- Be-substituted polar orthorhombic ZrO₂ with Be on 3.12% of cation sites and 1.56% of the O sites vacant to compensate it, (001)-oriented film at -2% epitaxial strain, biaxial, one Zr₃₁BeO₆₃ special quasirandom structure, uniform switching through the Pbcm phase, oxygen ions passing through the cation planes: r2SCAN meta-GGA (remark: the same calculation in r2SCAN+rVV10 missed its lab check; real films switch at far lower fields) intrinsic coercive field from the maximum slope of the switching path, forward 20.2 MV/cm, intrinsic coercive field from the maximum slope of the switching path, backward 15.6 MV/cm
- bare anatase TiO2(101), recoil ejection of O from the surface, kick along the outward normal to the O atom, which has 2 O-Ti bonds to the surface and is outermost, 1.16 nm² cell at 0 K, one trajectory after a recoil of 9.947 eV: r2SCAN molecular dynamics potential energy change at 70.17 fs 8.15 eV
- bimolecular gas-phase exchange SiHCl(CH₃)₂ + SiH₄ → SiH₂ClCH₃ + SiH₃CH₃: transition-state theory with Eckart tunneling on ωB97M-V//ωB97X-D3(BJ) (remark: not checked against measurements) decadic logarithm of the fraction of reactive collisions in the infinite-pressure limit at 100 °C -43.3, decadic logarithm of the fraction of reactive collisions in the infinite-pressure limit at 200 °C -35.2, decadic logarithm of the fraction of reactive collisions in the infinite-pressure limit at 300 °C -29.9, decadic logarithm of the fraction of reactive collisions in the infinite-pressure limit at 400 °C -26.2
- amorphous In-Zn-O with In:Zn = 1:3, O atom (neighbours Zn at 1.91 Å (which has 3 O), Zn at 1.98 Å (4 O), Zn at 2.10 Å (4 O), In at 2.36 Å (5 O); 2.61 Å from the defect) at an O vacancy (charge 0; the missing O was bonded to 2 In and 2 Zn; nearest metals Zn at 1.8 Å, In at 2.2 Å, In at 2.2 Å, Zn at 2.4 Å and Zn at 3.1 Å): r2SCAN with a full core hole (remark: such values missed their lab check; a learned potential made the glass; it may ionize in a larger cell) O K-edge NEXAFS onset shift referenced to the same atom without the defect -0.31 eV, shift in the center of gravity of the O K-edge absorption relative to the same atom without the defect -0.02 eV